When a (11-20) film of TiSe (about 8 Å thick) is calculated with MS1, the work function is 3.58 eV.
When a Sn5BiSe6(010) slab [C2/m, no. 12] (film 12.4 angstroms in thickness) is calculated with r2SCAN+SOC, the work function is 3.90 eV.
When a LaZn4(110) slab [Cmcm, no. 63] (film 5.3 angstroms in thickness) is calculated with DFT-PBEsol, the work function is 3.55 eV.
When a LiScAuAl(110) slab [F-43m, no. 216] (film 9.0 angstroms in thickness) is calculated with WC, the work function is 2.98 eV.
We ran r2SCAN+SOC on the (101) surface of Sr2Pd [I4/mcm] (5.1 Å film) and found that its work function is 2.48 eV.
When the (10-10) surface of Hf2Mn3Fe [P63/mmc] (12.5 Å film) is calculated with r2SCAN+rVV10, the work function is 3.97 eV.
When a V4Cr2Mn3(0001) slab [P-3m1, no. 164] (film 14.9 angstroms in thickness) is calculated with DFT-PBEsol, the work function is 4.40 eV.
When a thin film exposing the (10-10) face of Sc3Pt2Ga3 (thickness ≈ 12 Å, indices referred to the ordered cell, Pd substituted for the outermost Pt) is calculated with BEEF-vdW, the work function is 3.72 eV.
When a ScNiAlN(101) slab [P4/nmm, no. 129] (film 9.4 angstroms in thickness) is calculated with DFT-PBEsol, the work function is 3.68 eV.
We ran DFT (LDA) on a Mg2Rh2Al(100) slab [P4/mbm, no. 127] (film 9.4 angstroms in thickness) and found that its work function is 3.99 eV.
We ran r2SCAN+rVV10 on the (010) surface of AuNi3Sn3 [Cm] (10.0 Å film) and found that its work function is 4.65 eV.
When the (110) surface of LaAuCuGa2 [P4/nmm] (4.3 Å film) is calculated with DFT-r2SCAN, the work function is 3.91 eV.
When an IrGe2(110) slab [Fm-3m, no. 225] (film 16.7 angstroms in thickness) is calculated with DFT (LDA), the work function is 4.93 eV.
When a (10-10) film of SrAl (about 12 Å thick) is calculated with HISS+SOC, the work function is 2.67 eV.
We ran vdW-DF2 on a thin film exposing the (101) face of Pd4Si (approx. thickness 9 Å, Pt instead of the outermost Pd) and found that its work function is 5.49 eV.
We ran MGGAC on the (100) surface of CaGa2Al2 [P4/nmm] (6.4 Å film) and found that its work function is 4.15 eV.